Simulation summary

crystal, space group, system, method, remark, result
MoSi2, I4/mmm, "interstitial Mo, in an open site, not as a dumbbell, lowest such form found", PBEsol + dilute-defect thermodynamics, not checked against measurements; may not be converged with the cell's size, effective formation energy at 300 °C in the stoichiometric crystal 9.77 eV; apparent activation energy of defect formation at 300 °C for a 0.2 at.% Mo excess 6.44 eV; apparent activation energy of defect formation at 300 °C for a 0.2 at.% Si excess 12.15 eV
(0001) face of beta-Si₃N₄ carrying 6.0 NH₂ sites and 6.0 NH sites per nm², -, "band of the free N-H stretch of hydrogen-bonded NH2 bonded to Hf and Si (the higher in wavenumber of 2 such; one mode per cell) at the reacting site after the step N-HfCl(NH2)2* + NH3 → N-Hf(NH2)3* + HCl (earlier: HfCl4 binds at N-H and loses Cl as HCl, then NH3 replaces the grafted group's Cl with NH2, releasing HCl (twice)), slab model with a cell area of 1.5 nm²", DFT (PBEsol), the product may have lower forms, mean internuclear distance r of the bonds taking part in the stretch 1.021 angstrom
α-Al2O3, R-3c, "Cl on O's site next to N on O's site, in its lowest form at each charge", r2SCAN meta-GGA, not checked against measurements, (2+/+) CTL above the VBM 0.19 eV; pressure coefficient of the (+2/+1) transition level relative to the valence band maximum -6 meV/GPa; pressure coefficient of E_C − ε(+2/+1) 56 meV/GPa
near-interface Ga vacancy in a pseudomorphic Al₀.₅Ga₀.₅N/GaN(0001) heterostructure, -, "GaN (0001) Ga-face against Al₀.₅Ga₀.₅N, interface 1, 3.6 Å into GaN, site bonded to 4 N", TASK, one site in one model; one charge is only metastable; the defect moves or rebonds away from this site; a broken-symmetry spin state; the same calculation in HSE06 missed its lab check, thermodynamic charge transition level ε(+2/+1) referenced to the GaN valence band maximum -0.31 eV